Computed values

| Compound | Symmetry | Case | Theory | Electronic density of states near the Fermi level (within about 0.4 eV) [states/eV per atom] |
|---|---|---|---|---|
| cubic Ca4Cu | Pm-3m | Li-for-Cu substitution (Li(Cu)), site fraction 1/8 | DFT-HSE06 | 0.820 |